r²SCAN predicts that Sr3Cu2In4 [#12] has a hyperbolic window width of 0.00 eV and an interband ε2 averaged over 800–2500 nm of 29.